Simulation summary

Compound	Symmetry	Case	Functional	Remark	Result
InGaZnO4	P2/m	W on In's site next to Zn on Ga's site, Ga and Zn ordered in rows, charge 0, spin 1, on the In site with 6 O at a mean 2.19 Å, about Cs symmetry, nucleus: W with 6 O at 2.02 to 2.14 Å, part of the defect and with the most spin	hybrid DFT (HSE06)	sensitive to the k-mesh	net spin on the atom (in its Voronoi cell) 1.528 electrons; net s spin on the atom (in its PAW sphere) 0.121 electrons; net p spin on the atom (in its PAW sphere) 0.004 electrons; net d spin on the atom (in its PAW sphere) 1.443 electrons; net f spin on the atom (in its PAW sphere) 0.001 electrons
beta-silicon nitride	-	B_Si-Ti_Si complex, charge 0, spin 1/2, about Cs symmetry, nucleus: Si with 4 N at 1.73 to 1.76 Å, 3.21 Å from the atom with the most spin, mean of 2 alike	PBEsol on HSE06 geometries	-	net spin on the atom (in its Voronoi cell) 0.002 electrons
zinc-blende SiGe	F-43m, cubic	Au_Si center, an ordered alloy, charge 0, spin 1/2, about Cs symmetry, nucleus: Ge with 3 Si at 2.38 to 2.41 Å and 1 Au at 2.51 Å, with the most spin, mean of 2 alike	r2SCAN on HSE06 geometries	not the lowest state that a search found; the ground state is unsure; sensitive to the k-mesh	net spin on the atom (in its Voronoi cell) 0.173 electrons
wurtzite gallium nitride	-	Al_Ga-Cd_Ga complex, charge 0, spin 1/2, about Cs symmetry, nucleus: Cd with 4 N at 2.14 to 2.26 Å, part of the defect, 2.26 Å from the atom with the most spin	PBEsol on HSE06 geometries	-	net spin on the atom (in its Voronoi cell) 0.034 electrons
HfO2 (hafnium oxide)	Pca21, orthorhombic	C_O-Si_Hf complex, charge -1, spin 1/2, on the O site with 4 Hf at a mean 2.18 Å, about C1 symmetry, nucleus: Hf with 6 O at 2.04 to 2.35 Å and 1 C at 2.33 Å, 2.33 Å from the atom with the most spin	r2SCAN on HSE06 geometries	this charge is never the stable one; the electron may be partly the host's own	net spin on the atom (in its Voronoi cell) 0.041 electrons
cubic yttrium oxide	Ia-3, cubic	Cu_Y center, charge -1, spin 1/2, on the Y site with 6 O at a mean 2.28 Å, about C1 symmetry, nucleus: Cu with 4 O at 1.96 to 2.13 Å, part of the defect and with the most spin	hybrid DFT (HSE06)	-	net spin on the atom (in its Voronoi cell) 0.740 electrons; net s spin on the atom (in its PAW sphere) 0.004 electrons; net d spin on the atom (in its PAW sphere) 0.748 electrons
hexagonal lanthanum oxide	-	Ge_La-N_O complex, charge +1, spin 1/2, on the O site with 4 La at a mean 2.39 Å, about C1 symmetry, nucleus: La with 6 O at 2.36 to 2.69 Å and 1 N at 2.73 Å, 2.73 Å from the atom with the most spin	r2SCAN on HSE06 geometries	this charge is never the stable one	net spin on the atom (in its Voronoi cell) 0.014 electrons
antiferrodistortive strontium titanate	-	Au_Ti center, charge -2, spin 1/2, about C1 symmetry, nucleus: Ti with 6 O at 1.84 to 2.07 Å, 3.87 Å from the atom with the most spin	r2SCAN on HSE06 geometries	this charge is never the stable one; some of the distortion may be the host's own	net spin on the atom (in its Voronoi cell) 0.033 electrons